Simulation summary

Compound & System & Theory & Remark & Base-10 logarithm of the per-site net rate in s⁻¹ at 150 °C, assuming no competing reactions & Base-10 logarithm of the per-site net rate in s⁻¹ at 250 °C, assuming no competing reactions & Base-10 logarithm of the per-site net rate in s⁻¹ at 350 °C, assuming no competing reactions \\
\hline
amorphous HfO$_2$ with 6.7 OH/nm² & reaction O-H* + Hf(NMe2)4 → O-Hf(NMe2)3* + HNMe2 (Hf(NMe2)4 = tetrakis(dimethylamido)hafnium) at a full inhibitor layer of phenylphosphonic acid (bound by PhPO3H2 + OH* → PC6H5O3* + H* + H2O; 3.3 per nm²), less one molecule per cell,, 10 Pa gas pressure, 1.19 nm² cell & transition-state theory on r2SCAN+rVV10 & not checked against measurements; one patch of a glass that a learned potential made; with estimated vibrations & 0.0 & -1.0 & -1.7 \\